First-principles data

crystal & space group & functional & result \\
\hline
Hf4Se & I-42d & DFT (r2SCAN) & light transmittance τ_v of a layer of thickness 10 nm under daylight illumination 20 %; plasmonic quality factor −ε_1/ε_2 at 633 nm 0.00; reflectance (633 nm) 55 %; reflectivity difference ΔR between polarisations at λ = 633 nm 4 points; imaginary part of the interband dielectric function averaged over 800–2500 nm 36.9; volume-normalized absorption cross-section of a small spherical particle in water, averaged over λ = 700–1350 nm 4.0 μm² per μm³ \\
Sr5Sn3 & No. 140 & DFT (r2SCAN) & light transmittance τ_v of a layer of thickness 10 nm under daylight illumination 21 %; plasmonic quality factor −ε_1/ε_2 at 633 nm 0.00; reflectance (633 nm) 50 %; reflectivity difference ΔR between polarisations at λ = 633 nm 1 points; imaginary part of the interband dielectric function averaged over 800–2500 nm 7.9; volume-normalized absorption cross-section of a small spherical particle in water, averaged over λ = 700–1350 nm 3.24 μm² per μm³ \\
BiAs2Te3 & No. 164 & r2SCAN+rVV10 & light transmittance τ_v of a layer of thickness 10 nm under daylight illumination 7 %; plasmonic quality factor −ε_1/ε_2 at 1550 nm 0.00; reflectance (1550 nm) 64 %; reflectivity difference ΔR between polarisations at λ = 1550 nm 5 points \\
TmIr3Ge7 & No. 167 & DFT (r2SCAN) & light transmittance τ_v of a layer of thickness 10 nm under daylight illumination 19 %; plasmonic quality factor −ε_1/ε_2 at 633 nm 0.00; reflectance (633 nm) 50 %; reflectivity difference ΔR between polarisations at λ = 633 nm 3 points; imaginary part of the interband dielectric function averaged over 800–2500 nm 15.6; volume-normalized absorption cross-section of a small spherical particle in water, averaged over λ = 700–1350 nm 2.34 μm² per μm³ \\